With r2SCAN+U, we obtain for cubic Ni5O8 [P4_332, no. 212] an E_f of -0.8 eV/atom. Calculations on CuMgBeAlS4 [Pc] with r2SCANh yield a magnetization M of 0.0 μ_B/atom.